Compound & Space group & System & Functional & WF [eV] \\
\hline
RhMoNb$_2$(100) slab & No. 123 & outermost layer 2 Nb, subsurface MoRh & r2SCAN & 4.03 \\